Computed values

Within r2SCAN+rVV10, TaMg₂N₂ (R3̄m) is found to have a B_0 of 146 GPa.
AlSrGeN₃ (Cc) was studied in r2SCAN+rVV10, where its volume equals 13.1 Å³/atom.